Relaxed structures from a DFT study of a Ga vacancy near the interface of pseudomorphic Al0.5Ga0.5N on GaN(0001)

They can include metastable forms and reference structures, such as a clean host or a free molecule. Learned potentials proposed many of the starting structures, and made any amorphous part.

A periodic cell (Al40Ga119N160, charge +2, net moment 1 μB), relaxed in r2SCAN:
319
Lattice="12.7344 0 0 0 11.0283 0 0 0 25.6158" pbc="T T T"
N 3.179 1.835 0.693
N 6.366 1.837 0.732
N 9.544 1.836 0.686
N 12.731 1.836 0.731
N 1.587 4.592 0.693
N 4.774 4.594 0.737
N 7.953 4.593 0.686
N 11.138 4.594 0.731
N 6.363 7.349 0.686
N 12.729 7.349 0.685
N 3.183 7.352 0.732
N 9.548 7.351 0.731
N 1.591 10.106 0.732
N 4.771 10.105 0.688
N 7.957 10.109 0.732
N 11.136 10.106 0.684
Ga 1.589 0.916 1.339
Ga 4.772 0.911 1.331
Ga 7.96 0.919 1.348
Ga 11.13 0.913 1.331
Ga 3.176 3.672 1.332
Ga 6.372 3.676 1.345
Ga 9.539 3.671 1.335
Ga 12.73 3.676 1.339
Ga 1.583 6.433 1.33
Ga 4.779 6.437 1.345
Ga 7.95 6.428 1.338
Ga 11.142 6.435 1.345
Ga 3.187 9.191 1.347
Ga 6.361 9.183 1.337
Ga 9.551 9.191 1.346
Ga 12.723 9.185 1.332
N 1.584 0.912 3.306
N 4.774 0.912 3.303
N 7.953 0.918 3.309
N 11.132 0.915 3.297
N 3.177 3.672 3.319
N 6.365 3.674 3.308
N 9.539 3.673 3.301
N 12.724 3.672 3.305
N 1.587 6.435 3.301
N 4.775 6.433 3.308
N 7.951 6.428 3.303
N 11.139 6.432 3.306
N 3.183 9.186 3.31
N 6.361 9.183 3.303
N 9.546 9.189 3.305
N 12.726 9.186 3.298
Ga 3.179 1.816 3.893
Ga 6.365 1.839 3.934
Ga 9.543 1.836 3.929
Ga 12.721 1.831 3.917
Ga 1.57 4.601 3.892
Ga 4.787 4.601 3.907
Ga 7.953 4.594 3.94
Ga 11.127 4.594 3.922
Ga 3.185 7.348 3.932
Ga 6.365 7.349 3.94
Ga 9.543 7.35 3.924
Ga 12.726 7.352 3.925
Ga 1.585 10.097 3.921
Ga 4.776 10.101 3.93
Ga 7.954 10.106 3.927
Ga 11.135 10.107 3.926
N 3.173 1.819 5.898
N 6.357 1.846 5.9
N 9.542 1.837 5.893
N 12.724 1.832 5.886
N 1.57 4.595 5.896
N 4.766 4.591 5.907
N 7.939 4.593 5.903
N 11.131 4.593 5.889
N 3.187 7.341 5.899
N 6.356 7.34 5.903
N 12.732 7.347 5.892
N 9.547 7.35 5.889
N 1.589 10.101 5.889
N 4.771 10.106 5.897
N 7.952 10.107 5.891
N 11.138 10.106 5.889
Ga 3.171 3.669 6.287
Ga 1.566 0.903 6.502
Ga 4.786 0.91 6.509
Ga 7.951 0.917 6.518
Ga 11.127 0.913 6.512
Ga 9.534 3.675 6.517
Ga 12.706 3.662 6.502
Ga 1.591 6.445 6.507
Ga 7.957 6.433 6.519
Ga 11.134 6.432 6.511
Ga 3.182 9.182 6.516
Ga 6.366 9.181 6.518
Ga 9.544 9.188 6.514
Ga 12.726 9.186 6.508
Ga 6.349 3.681 6.575
Ga 4.774 6.417 6.574
N 1.574 0.919 8.471
N 4.763 0.938 8.476
N 7.954 0.916 8.483
N 11.137 0.916 8.476
N 6.411 3.657 8.507
N 9.555 3.679 8.479
N 12.73 3.664 8.47
N 1.607 6.413 8.475
N 7.973 6.442 8.482
N 11.15 6.434 8.478
N 4.785 6.485 8.504
N 0 9.184 8.473
N 3.176 9.192 8.484
N 6.371 9.2 8.481
N 9.554 9.19 8.478
Ga 3.165 1.753 9.114
Ga 9.543 1.841 9.102
Ga 12.712 1.828 9.111
Ga 6.367 1.855 9.104
Ga 1.516 4.62 9.113
Ga 7.949 4.61 9.098
Ga 11.123 4.604 9.106
Ga 3.203 7.339 9.104
Ga 6.377 7.342 9.097
Ga 9.555 7.357 9.109
Ga 12.729 7.354 9.108
Ga 1.584 10.088 9.107
Ga 4.779 10.095 9.104
Ga 7.963 10.109 9.104
Ga 11.139 10.108 9.106
N 4.687 4.541 9.57
N 4.827 4.622 10.774
N 3.192 1.841 11.045
N 1.604 4.602 11.044
N -0.001 1.84 11.068
N 6.366 1.828 11.071
N 9.557 1.845 11.063
N 7.984 4.614 11.064
N 11.152 4.603 11.065
N 0.014 7.352 11.062
N 3.177 7.356 11.07
N 6.395 7.365 11.064
N 9.56 7.354 11.071
N 1.589 10.109 11.065
N 4.78 10.115 11.063
N 7.968 10.109 11.068
N 11.151 10.112 11.063
Ga 1.565 0.901 11.709
Ga 4.79 0.908 11.724
Ga 7.986 0.905 11.704
Ga 11.137 0.913 11.715
Ga 6.529 3.601 11.724
Ga 9.578 3.674 11.715
Ga 12.71 3.668 11.708
Ga 7.981 6.446 11.725
Ga 11.15 6.442 11.707
Ga 1.59 6.452 11.725
Ga 4.793 6.609 11.724
Ga 3.181 9.215 11.706
Ga 6.385 9.215 11.715
Ga 9.563 9.191 11.705
Ga 12.728 9.189 11.716
Ga 3.042 3.592 11.753
N 1.631 0.942 13.646
N 0.042 3.698 13.646
N 6.396 3.703 13.626
N 4.813 6.443 13.626
N 3.22 9.208 13.65
N 4.745 0.903 13.673
N 7.993 0.942 13.65
N 11.117 0.904 13.674
N 3.164 3.663 13.655
N 9.525 3.661 13.673
N 1.565 6.414 13.674
N 7.936 6.42 13.679
N 11.181 6.454 13.652
N 6.339 9.174 13.673
N 9.587 9.213 13.653
N 12.709 9.174 13.675
Ga 0.002 1.839 14.284
Al 3.19 1.823 14.277
Ga 6.373 1.829 14.286
Al 9.557 1.84 14.269
Al 1.583 4.607 14.278
Ga 4.788 4.601 14.28
Al 7.975 4.607 14.27
Ga 11.148 4.602 14.285
Al -0.001 7.357 14.271
Ga 3.179 7.359 14.287
Al 6.386 7.359 14.27
Ga 9.563 7.361 14.285
Ga 1.594 10.109 14.285
Al 4.78 10.106 14.271
Ga 7.969 10.111 14.284
Al 11.147 10.112 14.269
N 3.154 1.824 16.154
N 9.521 1.82 16.155
N 0.034 1.857 16.229
N 6.398 1.86 16.226
N 1.565 4.575 16.154
N 4.808 4.614 16.216
N 7.926 4.575 16.151
N 11.177 4.613 16.231
N 6.333 7.332 16.151
N 12.707 7.334 16.157
N 3.219 7.369 16.226
N 9.584 7.37 16.233
N 1.626 10.129 16.23
N 4.745 10.093 16.155
N 7.99 10.128 16.231
N 11.113 10.091 16.157
Al 1.598 0.923 16.81
Ga 4.77 0.915 16.816
Al 7.968 0.923 16.807
Ga 11.136 0.914 16.814
Al 0.007 3.678 16.81
Ga 3.178 3.672 16.819
Al 6.376 3.68 16.809
Ga 9.546 3.671 16.813
Ga 1.585 6.431 16.817
Al 4.784 6.438 16.81
Ga 7.954 6.43 16.813
Al 11.151 6.437 16.809
Al 3.192 9.196 16.808
Ga 6.362 9.187 16.814
Al 9.559 9.195 16.808
Ga 12.728 9.187 16.815
N 1.629 0.94 18.695
N 7.994 0.941 18.693
N 0.037 3.697 18.695
N 6.401 3.697 18.693
N 4.811 6.452 18.693
N 11.179 6.454 18.695
N 3.22 9.21 18.694
N 9.587 9.211 18.695
N 4.744 0.901 18.763
N 11.112 0.902 18.764
N 3.154 3.659 18.764
N 9.519 3.659 18.763
N 1.562 6.414 18.764
N 7.927 6.415 18.762
N 6.336 9.171 18.763
N 12.704 9.172 18.765
Ga 0.009 1.843 19.345
Al 3.18 1.835 19.343
Ga 6.376 1.843 19.345
Al 9.547 1.836 19.34
Al 1.588 4.593 19.343
Ga 4.785 4.6 19.347
Al 7.955 4.593 19.341
Ga 11.151 4.6 19.343
Al 6.364 7.349 19.341
Al 12.73 7.35 19.342
Ga 3.193 7.357 19.345
Ga 9.56 7.357 19.342
Ga 1.601 10.114 19.344
Al 4.772 10.106 19.341
Ga 7.968 10.114 19.342
Al 11.139 10.107 19.341
N 3.148 1.818 21.23
N 9.514 1.817 21.228
N 1.557 4.574 21.231
N 7.922 4.574 21.228
N 6.331 7.331 21.229
N 12.699 7.331 21.229
N 4.74 10.089 21.229
N 11.107 10.088 21.229
N 0.031 1.856 21.3
N 6.397 1.856 21.299
N 4.806 4.613 21.301
N 11.174 4.612 21.299
N 3.215 7.37 21.3
N 9.581 7.37 21.298
N 1.623 10.127 21.299
N 7.989 10.127 21.298
Al 1.596 0.921 21.873
Ga 4.766 0.913 21.872
Al 7.963 0.921 21.871
Ga 11.132 0.913 21.87
Al 0.004 3.678 21.873
Ga 3.174 3.67 21.874
Al 6.372 3.678 21.873
Ga 9.541 3.67 21.87
Ga 1.582 6.427 21.872
Al 4.78 6.436 21.873
Ga 7.95 6.427 21.87
Al 11.146 6.435 21.871
Al 3.188 9.193 21.872
Ga 6.358 9.184 21.871
Al 9.554 9.192 21.871
Ga 12.725 9.185 21.87
N 1.626 0.939 23.768
N 4.739 0.898 23.831
N 7.992 0.939 23.765
N 11.106 0.898 23.828
N 0.034 3.696 23.767
N 3.147 3.655 23.833
N 6.4 3.696 23.767
N 9.514 3.655 23.828
N 1.556 6.412 23.831
N 7.923 6.412 23.827
N 4.81 6.452 23.767
N 11.176 6.453 23.765
N 3.218 9.209 23.766
N 6.331 9.169 23.828
N 9.584 9.21 23.765
N 12.698 9.169 23.828
Ga 0.001 1.839 24.39
Al 3.179 1.835 24.403
Ga 6.371 1.839 24.392
Al 9.545 1.835 24.401
Al 1.587 4.592 24.403
Ga 4.779 4.597 24.394
Al 7.954 4.593 24.401
Ga 11.143 4.597 24.391
Al 6.364 7.35 24.401
Al 12.729 7.349 24.4
Ga 3.187 7.354 24.392
Ga 9.553 7.354 24.392
Ga 1.595 10.109 24.392
Al 4.771 10.105 24.402
Ga 7.962 10.111 24.393
Al 11.137 10.106 24.399

A periodic cell (Al40Ga119N160, charge +2, net moment 1 μB), relaxed in r2SCAN:
319
Lattice="12.7344 0 0 0 11.0283 0 0 0 25.6158" pbc="T T T"
N -0.001 1.829 0.717
N 3.183 1.828 0.671
N 6.369 1.836 0.725
N 9.546 1.835 0.681
N 1.589 4.589 0.675
N 4.779 4.59 0.719
N 7.956 4.588 0.685
N 11.14 4.591 0.722
N 3.192 7.348 0.716
N 6.365 7.345 0.682
N 9.552 7.347 0.728
N 12.725 7.346 0.673
N 1.593 10.098 0.716
N 4.776 10.102 0.675
N 7.96 10.106 0.726
N 11.137 10.102 0.677
Ga 1.6 0.91 1.326
Ga 4.775 0.909 1.325
Ga 7.965 0.917 1.345
Ga 11.135 0.909 1.324
Ga 0.003 3.67 1.327
Ga 3.184 3.663 1.315
Ga 6.373 3.675 1.348
Ga 9.547 3.668 1.337
Ga 1.588 6.434 1.307
Ga 4.784 6.426 1.344
Ga 7.956 6.424 1.333
Ga 11.149 6.428 1.345
Ga 3.195 9.187 1.335
Ga 6.364 9.181 1.331
Ga 9.557 9.187 1.345
Ga 12.728 9.181 1.323
N 1.591 0.9 3.278
N 4.774 0.909 3.284
N 7.956 0.915 3.301
N 11.13 0.909 3.284
N 3.18 3.66 3.273
N 6.361 3.675 3.308
N 9.547 3.671 3.304
N 12.73 3.663 3.282
N 1.586 6.447 3.26
N 4.775 6.418 3.305
N 7.955 6.425 3.294
N 11.141 6.42 3.308
N 3.189 9.184 3.289
N 6.363 9.181 3.293
N 9.548 9.184 3.302
N 12.724 9.182 3.284
Ga 3.175 1.819 3.909
Ga 6.358 1.833 3.933
Ga 9.543 1.831 3.934
Ga 12.731 1.815 3.9
Ga 1.588 4.608 3.858
Ga 4.757 4.578 3.939
Ga 7.95 4.591 3.941
Ga 11.145 4.579 3.933
Ga 3.179 7.347 3.916
Ga 6.363 7.345 3.932
Ga 9.543 7.344 3.931
Ga 12.729 7.349 3.922
Ga 1.586 10.091 3.914
Ga 4.773 10.105 3.932
Ga 7.95 10.104 3.931
Ga 11.136 10.104 3.929
N 1.585 4.642 5.782
N 0.009 1.804 5.851
N 3.165 1.811 5.859
N 6.357 1.835 5.883
N 9.545 1.835 5.892
N 4.725 4.561 5.923
N 7.952 4.592 5.893
N 11.174 4.565 5.923
N 3.185 7.344 5.872
N 6.364 7.34 5.885
N 9.554 7.343 5.892
N 12.728 7.348 5.882
N 1.59 10.071 5.866
N 4.774 10.107 5.888
N 7.954 10.106 5.888
N 11.14 10.109 5.887
Ga 0.08 3.647 6.433
Ga 1.59 0.867 6.51
Ga 4.766 0.923 6.515
Ga 7.946 0.92 6.532
Ga 11.145 0.923 6.511
Ga 3.092 3.654 6.458
Ga 9.547 3.671 6.515
Ga 1.593 6.44 6.494
Ga 4.769 6.405 6.511
Ga 7.957 6.429 6.525
Ga 11.149 6.421 6.506
Ga 3.19 9.176 6.517
Ga 6.364 9.183 6.524
Ga 9.549 9.191 6.518
Ga 12.728 9.183 6.517
Ga 6.343 3.673 6.563
N 0.696 3.424 8.303
N 2.381 3.409 8.293
N 4.786 6.614 8.425
N 1.585 0.745 8.461
N 7.954 0.93 8.487
N 4.737 0.958 8.473
N 11.162 0.957 8.472
N 6.439 3.637 8.459
N 9.568 3.677 8.477
N 7.975 6.447 8.483
N 11.149 6.444 8.477
N 1.59 6.511 8.466
N 3.204 9.179 8.475
N 6.371 9.212 8.48
N 9.555 9.215 8.477
N 12.707 9.175 8.472
Ga 0.081 1.739 9.113
Ga 3.091 1.759 9.109
Ga 9.549 1.837 9.125
Ga 6.334 1.873 9.128
Ga 7.889 4.613 9.127
Ga 6.396 7.368 9.134
Ga 9.531 7.4 9.127
Ga 12.72 7.381 9.138
Ga 1.587 10.016 9.136
Ga 4.776 10.132 9.114
Ga 7.955 10.13 9.123
Ga 11.146 10.131 9.116
Ga 10.897 4.747 9.229
Ga 3.193 7.375 9.15
Ga 1.635 4.826 9.281
N 0.007 1.843 11.059
N 3.17 1.843 11.051
N 6.366 1.835 11.08
N 9.557 1.845 11.072
N 1.595 4.641 11.147
N 7.979 4.608 11.074
N 11.149 4.604 11.09
N 0.006 7.361 11.084
N 3.179 7.364 11.091
N 6.383 7.369 11.075
N 9.559 7.358 11.077
N 1.588 10.096 11.087
N 4.777 10.123 11.066
N 7.963 10.113 11.076
N 11.149 10.122 11.067
N 4.778 4.602 11.289
Ga 1.592 0.909 11.719
Ga 4.772 0.929 11.718
Ga 7.96 0.921 11.712
Ga 11.143 0.925 11.722
Ga 0.008 3.666 11.72
Ga 3.171 3.655 11.733
Ga 6.398 3.666 11.702
Ga 9.536 3.663 11.745
Ga 7.962 6.441 11.733
Ga 4.787 6.473 11.71
Ga 11.152 6.467 11.745
Ga 3.194 9.208 11.726
Ga 6.369 9.207 11.724
Ga 9.555 9.205 11.716
Ga 12.727 9.202 11.739
Ga 1.595 6.482 11.789
N 1.623 0.94 13.66
N 4.742 0.908 13.679
N 7.994 0.942 13.659
N 11.116 0.908 13.68
N 0.031 3.699 13.657
N 3.147 3.657 13.693
N 6.41 3.696 13.663
N 9.525 3.664 13.69
N 1.562 6.432 13.72
N 7.933 6.423 13.688
N 4.809 6.466 13.666
N 11.178 6.457 13.675
N 3.218 9.216 13.668
N 6.338 9.181 13.683
N 9.586 9.214 13.661
N 12.702 9.178 13.693
Ga 0.003 1.841 14.291
Al 3.185 1.837 14.279
Ga 6.37 1.841 14.284
Al 9.553 1.839 14.276
Al 1.591 4.601 14.282
Ga 4.783 4.601 14.278
Al 7.962 4.603 14.278
Ga 11.147 4.6 14.296
Ga 3.194 7.366 14.304
Al 6.373 7.363 14.275
Ga 9.551 7.363 14.295
Al 12.733 7.365 14.297
Ga 1.595 10.114 14.293
Al 4.779 10.118 14.275
Ga 7.963 10.117 14.286
Al 11.143 10.117 14.278
N 3.151 1.821 16.166
N 9.52 1.822 16.164
N 0.031 1.859 16.24
N 6.398 1.858 16.237
N 1.558 4.579 16.168
N 4.806 4.616 16.234
N 7.929 4.58 16.166
N 11.174 4.615 16.243
N 6.337 7.338 16.165
N 12.7 7.339 16.179
N 3.216 7.374 16.25
N 9.582 7.374 16.243
N 1.622 10.13 16.243
N 4.744 10.095 16.165
N 7.99 10.13 16.238
N 11.11 10.096 16.166
Al 1.597 0.925 16.811
Ga 4.77 0.918 16.814
Al 7.964 0.925 16.807
Ga 11.135 0.918 16.816
Al 0.006 3.681 16.813
Ga 3.179 3.675 16.812
Al 6.372 3.681 16.805
Ga 9.543 3.673 16.816
Ga 1.585 6.432 16.818
Al 4.784 6.438 16.809
Ga 7.952 6.432 16.815
Al 11.146 6.439 16.816
Al 3.191 9.199 16.812
Ga 6.361 9.19 16.813
Al 9.556 9.198 16.811
Ga 12.726 9.193 16.82
N 1.627 0.941 18.701
N 7.994 0.941 18.698
N 0.035 3.697 18.702
N 6.403 3.697 18.697
N 4.812 6.454 18.7
N 11.176 6.454 18.704
N 3.219 9.213 18.702
N 9.586 9.212 18.701
N 4.744 0.902 18.769
N 11.111 0.902 18.77
N 3.153 3.659 18.768
N 9.519 3.658 18.77
N 1.561 6.416 18.772
N 7.927 6.416 18.77
N 6.336 9.173 18.769
N 12.702 9.174 18.773
Ga 0.007 1.843 19.339
Al 3.18 1.837 19.336
Ga 6.376 1.844 19.337
Al 9.546 1.836 19.337
Al 1.588 4.593 19.338
Ga 4.784 4.6 19.337
Al 7.954 4.593 19.337
Ga 11.149 4.6 19.34
Ga 3.193 7.357 19.337
Al 6.364 7.351 19.337
Ga 9.557 7.358 19.34
Al 12.73 7.35 19.338
Ga 1.6 10.115 19.339
Al 4.773 10.108 19.337
Ga 7.966 10.115 19.338
Al 11.137 10.108 19.339
N 3.149 1.816 21.229
N 9.514 1.817 21.23
N 1.556 4.573 21.23
N 7.923 4.574 21.229
N 6.333 7.331 21.23
N 12.698 7.33 21.231
N 4.742 10.088 21.229
N 11.106 10.088 21.231
N 0.03 1.854 21.301
N 6.399 1.855 21.299
N 4.807 4.611 21.299
N 11.173 4.611 21.301
N 3.216 7.369 21.299
N 9.581 7.369 21.301
N 1.623 10.126 21.3
N 7.99 10.127 21.3
Al 1.596 0.92 21.861
Ga 4.768 0.913 21.859
Al 7.963 0.92 21.863
Ga 11.132 0.913 21.861
Al 0.004 3.677 21.862
Ga 3.176 3.67 21.859
Al 6.372 3.677 21.862
Ga 9.541 3.67 21.862
Ga 1.583 6.427 21.86
Al 4.781 6.434 21.861
Ga 7.95 6.426 21.863
Al 11.145 6.434 21.862
Al 3.189 9.191 21.86
Ga 6.359 9.184 21.861
Al 9.554 9.191 21.864
Ga 12.725 9.184 21.859
N 1.626 0.935 23.759
N 4.742 0.896 23.823
N 7.993 0.936 23.763
N 11.104 0.896 23.824
N 0.033 3.694 23.762
N 3.149 3.653 23.823
N 6.403 3.694 23.762
N 9.513 3.653 23.826
N 1.556 6.411 23.824
N 7.923 6.409 23.828
N 4.812 6.45 23.759
N 11.174 6.45 23.761
N 3.22 9.208 23.758
N 6.333 9.166 23.825
N 9.583 9.207 23.763
N 12.697 9.168 23.822
Ga 0.001 1.835 24.375
Al 3.181 1.832 24.383
Ga 6.37 1.838 24.381
Al 9.545 1.835 24.391
Al 1.588 4.59 24.385
Ga 4.78 4.594 24.377
Al 7.955 4.59 24.394
Ga 11.142 4.595 24.379
Al 6.364 7.347 24.392
Al 12.727 7.348 24.384
Ga 3.19 7.351 24.374
Ga 9.553 7.351 24.383
Ga 1.594 10.105 24.374
Al 4.773 10.104 24.387
Ga 7.961 10.108 24.382
Al 11.136 10.104 24.388

A periodic cell (Al40Ga119N160, charge +3), relaxed in r2SCAN:
319
Lattice="12.7344 0 0 0 11.0283 0 0 0 25.6158" pbc="T T T"
N 3.182 1.837 0.701
N 6.37 1.837 0.729
N 9.546 1.838 0.686
N 12.732 1.837 0.731
N 1.59 4.593 0.7
N 4.776 4.595 0.744
N 7.958 4.595 0.683
N 11.139 4.596 0.73
N 3.185 7.355 0.73
N 6.368 7.351 0.683
N 9.55 7.352 0.731
N 12.729 7.351 0.685
N 1.592 10.106 0.732
N 4.774 10.104 0.687
N 7.96 10.11 0.731
N 11.138 10.108 0.685
Ga 1.588 0.915 1.33
Ga 4.779 0.909 1.321
Ga 7.965 0.92 1.342
Ga 11.131 0.914 1.326
Ga 3.179 3.673 1.329
Ga 6.38 3.675 1.331
Ga 9.541 3.672 1.329
Ga 12.728 3.675 1.33
Ga 1.585 6.44 1.319
Ga 4.783 6.445 1.331
Ga 7.953 6.429 1.331
Ga 11.143 6.436 1.339
Ga 3.189 9.193 1.341
Ga 6.365 9.185 1.33
Ga 9.553 9.192 1.34
Ga 12.724 9.188 1.325
N 1.582 0.91 3.303
N 4.784 0.908 3.298
N 7.957 0.92 3.307
N 11.135 0.918 3.296
N 3.181 3.675 3.348
N 6.379 3.672 3.296
N 9.542 3.673 3.3
N 12.72 3.672 3.302
N 1.587 6.446 3.296
N 4.779 6.446 3.296
N 7.954 6.428 3.301
N 11.14 6.433 3.304
N 3.185 9.188 3.309
N 6.367 9.185 3.3
N 9.549 9.19 3.303
N 12.726 9.19 3.297
Ga 3.185 1.793 3.863
Ga 6.373 1.84 3.925
Ga 9.546 1.837 3.922
Ga 12.721 1.831 3.91
Ga 1.553 4.617 3.862
Ga 4.817 4.619 3.867
Ga 7.96 4.596 3.932
Ga 11.125 4.597 3.915
Ga 3.189 7.352 3.922
Ga 6.372 7.353 3.931
Ga 9.544 7.353 3.917
Ga 12.722 7.358 3.915
Ga 1.586 10.095 3.913
Ga 4.782 10.097 3.921
Ga 7.958 10.108 3.919
Ga 11.135 10.11 3.918
N 3.182 1.815 5.896
N 6.362 1.849 5.898
N 9.546 1.838 5.89
N 12.73 1.836 5.887
N 1.57 4.604 5.894
N 4.79 4.604 5.876
N 7.941 4.592 5.9
N 11.134 4.594 5.889
N 3.19 7.342 5.897
N 6.358 7.339 5.899
N 9.547 7.352 5.886
N 12.73 7.352 5.888
N 1.593 10.104 5.889
N 4.776 10.103 5.893
N 7.955 10.109 5.888
N 11.138 10.112 5.886
Ga 3.189 3.679 6.062
Ga 1.571 0.907 6.487
Ga 4.797 0.905 6.49
Ga 7.956 0.917 6.512
Ga 11.129 0.916 6.507
Ga 9.534 3.674 6.506
Ga 12.709 3.666 6.487
Ga 7.959 6.432 6.511
Ga 11.133 6.436 6.503
Ga 1.591 6.455 6.488
Ga 3.187 9.184 6.507
Ga 6.374 9.178 6.507
Ga 9.546 9.19 6.507
Ga 12.723 9.193 6.493
Ga 6.352 3.682 6.566
Ga 4.777 6.418 6.565
N 1.579 0.925 8.468
N 4.796 0.905 8.466
N 7.954 0.917 8.48
N 11.144 0.928 8.474
N 6.381 3.668 8.508
N 9.539 3.673 8.473
N 12.732 3.665 8.467
N 7.974 6.435 8.476
N 11.146 6.434 8.476
N 1.594 6.457 8.465
N 4.783 6.455 8.504
N 3.181 9.189 8.482
N 6.385 9.177 8.473
N 9.555 9.193 8.474
N 12.722 9.203 8.462
Ga 9.543 1.839 9.102
Ga 12.712 1.829 9.127
Ga 6.378 1.86 9.109
Ga 7.937 4.609 9.096
Ga 11.082 4.607 9.105
Ga 3.213 7.337 9.108
Ga 6.38 7.324 9.094
Ga 9.547 7.361 9.108
Ga 12.697 7.396 9.108
Ga 4.808 10.05 9.104
Ga 1.573 10.061 9.107
Ga 7.966 10.107 9.103
Ga 11.128 10.121 9.107
Ga 3.198 1.491 9.201
Ga 1.299 4.778 9.2
N 4.665 4.524 9.543
N 4.824 4.616 10.74
N -0.001 1.84 11.074
N 3.191 1.826 11.057
N 6.366 1.828 11.07
N 9.556 1.845 11.062
N 1.59 4.608 11.056
N 7.981 4.612 11.06
N 11.149 4.602 11.061
N 0.011 7.354 11.059
N 3.177 7.354 11.069
N 6.394 7.36 11.06
N 9.558 7.354 11.068
N 1.588 10.108 11.062
N 4.782 10.112 11.06
N 7.967 10.108 11.065
N 11.149 10.113 11.061
Ga 1.549 0.89 11.735
Ga 4.811 0.898 11.749
Ga 7.988 0.901 11.709
Ga 11.13 0.91 11.723
Ga 3.041 3.592 11.739
Ga 6.534 3.598 11.731
Ga 9.572 3.672 11.721
Ga 12.69 3.659 11.735
Ga 7.98 6.444 11.729
Ga 11.144 6.443 11.713
Ga 4.795 6.614 11.731
Ga 3.182 9.216 11.714
Ga 6.39 9.209 11.722
Ga 9.561 9.19 11.709
Ga 12.722 9.191 11.726
Ga 1.589 6.473 11.75
N 3.162 3.662 13.636
N 6.394 3.701 13.626
N 4.811 6.442 13.626
N 1.628 0.94 13.656
N 4.747 0.9 13.681
N 7.992 0.941 13.651
N 11.116 0.904 13.676
N 0.038 3.696 13.656
N 9.523 3.661 13.673
N 1.564 6.416 13.681
N 7.935 6.419 13.678
N 11.18 6.453 13.653
N 3.219 9.207 13.651
N 6.338 9.172 13.673
N 9.587 9.212 13.652
N 12.708 9.174 13.677
Al 3.189 1.822 14.284
Ga 6.377 1.829 14.297
Al 9.555 1.84 14.277
Ga 12.731 1.837 14.3
Al 1.582 4.606 14.284
Ga 4.787 4.6 14.284
Al 7.974 4.607 14.277
Ga 11.142 4.604 14.297
Ga 3.181 7.359 14.298
Al 6.387 7.357 14.277
Ga 9.561 7.361 14.292
Al 12.729 7.358 14.282
Ga 1.593 10.104 14.299
Al 4.781 10.101 14.282
Ga 7.969 10.11 14.291
Al 11.144 10.112 14.277
N 3.153 1.825 16.155
N 9.52 1.82 16.158
N 0.033 1.856 16.236
N 6.398 1.86 16.23
N 1.566 4.574 16.155
N 4.806 4.612 16.215
N 7.925 4.574 16.153
N 11.176 4.613 16.235
N 6.332 7.332 16.153
N 12.706 7.333 16.162
N 3.219 7.369 16.231
N 9.583 7.37 16.235
N 1.626 10.128 16.236
N 4.744 10.092 16.16
N 7.99 10.127 16.233
N 11.113 10.091 16.16
Al 1.598 0.923 16.818
Ga 4.77 0.914 16.823
Al 7.968 0.922 16.814
Ga 11.134 0.913 16.823
Al 0.006 3.679 16.818
Ga 3.178 3.672 16.827
Al 6.375 3.68 16.815
Ga 9.544 3.67 16.821
Ga 1.584 6.43 16.825
Al 4.784 6.437 16.816
Ga 7.954 6.429 16.82
Al 11.149 6.438 16.817
Al 3.192 9.195 16.818
Ga 6.362 9.186 16.821
Al 9.558 9.194 16.815
Ga 12.726 9.187 16.824
N 1.63 0.941 18.699
N 7.994 0.941 18.697
N 0.038 3.697 18.699
N 6.401 3.698 18.696
N 4.811 6.451 18.696
N 11.179 6.454 18.7
N 3.22 9.209 18.7
N 9.587 9.211 18.698
N 4.744 0.902 18.767
N 11.113 0.902 18.769
N 3.155 3.659 18.767
N 9.519 3.659 18.767
N 1.563 6.414 18.768
N 7.927 6.415 18.765
N 6.336 9.171 18.766
N 12.705 9.172 18.77
Al 3.18 1.835 19.349
Ga 6.377 1.843 19.349
Al 9.547 1.836 19.345
Al 1.588 4.593 19.349
Al 7.955 4.593 19.345
Ga 11.152 4.601 19.349
Al 6.364 7.349 19.346
Al 12.731 7.35 19.347
Ga 9.56 7.358 19.347
Al 4.772 10.106 19.346
Ga 7.968 10.114 19.347
Al 11.139 10.107 19.346
Ga 0.009 1.843 19.35
Ga 4.785 4.6 19.353
Ga 3.193 7.356 19.351
Ga 1.601 10.114 19.35
N 3.149 1.819 21.235
N 9.516 1.818 21.231
N 1.558 4.574 21.235
N 7.923 4.574 21.231
N 6.331 7.331 21.232
N 12.701 7.331 21.233
N 4.741 10.09 21.232
N 11.108 10.089 21.233
N 0.032 1.857 21.305
N 6.398 1.857 21.303
N 4.806 4.613 21.305
N 11.175 4.613 21.303
N 3.216 7.37 21.304
N 9.582 7.37 21.3
N 1.624 10.128 21.304
N 7.99 10.127 21.3
Al 1.597 0.922 21.876
Ga 4.767 0.914 21.875
Al 7.964 0.921 21.872
Ga 11.133 0.914 21.872
Al 0.005 3.679 21.876
Ga 3.175 3.671 21.878
Al 6.372 3.679 21.875
Ga 9.542 3.67 21.871
Ga 1.583 6.428 21.875
Al 4.781 6.436 21.876
Ga 7.951 6.428 21.871
Al 11.147 6.436 21.873
Al 3.189 9.193 21.873
Ga 6.359 9.185 21.871
Al 9.555 9.193 21.872
Ga 12.725 9.185 21.872
N 1.629 0.94 23.772
N 4.74 0.899 23.834
N 7.995 0.939 23.766
N 11.107 0.899 23.83
N 0.036 3.697 23.772
N 3.149 3.656 23.838
N 6.402 3.697 23.77
N 9.516 3.656 23.828
N 1.557 6.412 23.835
N 7.925 6.413 23.828
N 4.811 6.452 23.771
N 11.177 6.454 23.767
N 3.22 9.211 23.767
N 6.333 9.17 23.829
N 9.586 9.211 23.767
N 12.7 9.17 23.83
Ga 0.002 1.84 24.387
Al 3.181 1.836 24.404
Ga 6.374 1.839 24.387
Al 9.547 1.837 24.398
Al 1.589 4.593 24.404
Ga 4.78 4.597 24.394
Al 7.957 4.595 24.397
Ga 11.144 4.599 24.388
Ga 3.188 7.356 24.387
Al 6.367 7.351 24.397
Ga 9.554 7.355 24.39
Al 12.729 7.351 24.397
Ga 1.596 10.109 24.388
Al 4.774 10.105 24.398
Ga 7.964 10.112 24.39
Al 11.138 10.107 24.398
